First-principles data

Task: estimate the r²SCAN result for EuAuGa (No. 62).
Answer: magnetic moment 0.00 μB/atom

Task: estimate the r²SCAN result for iron monoaluminide (No. 123).
Answer: shear modulus G 56.8 GPa and elastic modulus (E) 146 GPa
Measurements on FeAl (Pm-3m) find a Young's modulus of 260 GPa.